trigonal Mg3Cu3S4Te2 (P3m1, #156), P = 2 GPa
functional: MS-PBEl
volume: 22.1 Å³/atom

rhombohedral BaPt3 (R-3m, #166), [11-20] axis strained uniaxially by -1.5%
functional: r²SCAN
lattice constant c: 16.30 Å
density: 12.30 g/cm³
mean distance to the nearest neighbour: 2.719 Å
shortest distance from Pt to its first shell of neighbours: 2.631 Å
longest distance from Pt to its first shell of neighbours: 2.982 Å
mean transverse strain: 0.302 %

cubic ZnGa2 (Fm-3m, #225)
functional: mBEEF
remark: doubtful
density of states within about 0.2 eV of the Fermi level: 0.326 states/eV per atom
mean Fermi velocity: 13.62 10⁵ m/s

monoclinic Na2HgSnS3Te (Cm, #8)
functional: r²SCAN
density: 4.379 g/cm³
mean distance to the nearest neighbour: 2.563 Å
lattice constant a: 8.234 Å
lattice constant b: 8.172 Å
lattice constant c: 7.224 Å
β of the conventional cell: 113.2 °

TiCrSe2 (P-31m)
functional: PBEsol
remark: doubtful
lattice constant a: 6.023 Å
lattice constant c: 6.405 Å
density: 6.381 g/cm³
mean distance to the nearest neighbour: 2.560 Å

LiNbO3-type ZnSnO3, +3% equibiaxial strain in (11-20), other strain components zero
functional: HSE06
computed smallest direct gap: 2.597 eV
experimental value: unstrained ZnSnO3 (R3c): band gap 3.4 eV

rhombohedral Mg2Cd3Te5 (R-3m, #166)
functional: r²SCAN
volume: 27.5 Å³/atom

tetragonal CdBe4Te5 (I-4m2, #119)
functional: PBEsol
bulk modulus: 56 GPa